Computed values

With r²SCAN, we obtain for ThW₂O₈ (space group I4/m) a net moment of 0.0 μB/atom.
With r2SCAN+rVV10, we obtain for half-Heusler YNiBi (space group F-43m) a net moment of 0.0 μB/atom.
Calculations on Cd4Al6O12Te (space group I-43m) with r²SCAN yield a net moment of 0.0 μB/atom.
With DFT-LDA, we obtain for CsSnF₃ (space group R3m) a net moment of 0.0 μB/atom.